{"formula": "vacant O site with 2 N occupying 2 adjacent O sites, near the amorphous Al2O3/amorphous InGaZnO4 interface", "case": "d_int = 0.7 Å (in a-InGaZnO4, from interface #2)", "xc": "HISS", "remark": "one site in one model; one charge is only metastable; the glass itself may hold the carrier; the defect moves or rebonds away from this site; includes a wider rearrangement of the stack; the same calculation in HSE06 missed its lab check", "thermodynamic transition level ε(0/-2) relative to the valence band maximum of amorphous InGaZnO4 [eV]": 3.78}
{"formula": "interstitial O near the interface of amorphous SiO2 on amorphous InGaZnO4", "case": "1.6 Å into the amorphous SiO2 from interface 2, bonded to 2 O at charge +2, bonded to 2 Si at charge -2", "xc": "r2SCAN", "remark": "one site in one model; a metastable level in HSE06; the defect moves or rebonds away from this site; not converged with the cell's size; the same calculation in HSE06 missed its lab check", "thermodynamic transition level ε(0/-1) relative to the valence band maximum of amorphous InGaZnO4 [eV]": 1.34, "thermodynamic transition level ε(-1/-2) relative to the valence band maximum of amorphous InGaZnO4 [eV]": 1.06}
{"formula": "an O vacancy near the interface of amorphous HfO2 on amorphous InGaZnO4", "case": "6.3 Å into the amorphous InGaZnO4 from interface 1", "xc": "HISS", "remark": "one site in one model; a metastable level in HSE06; includes a wider rearrangement of the stack; the same calculation in HSE06 missed its lab check", "thermodynamic transition level ε(+1/0) relative to the valence band maximum of amorphous InGaZnO4 [eV]": 2.11}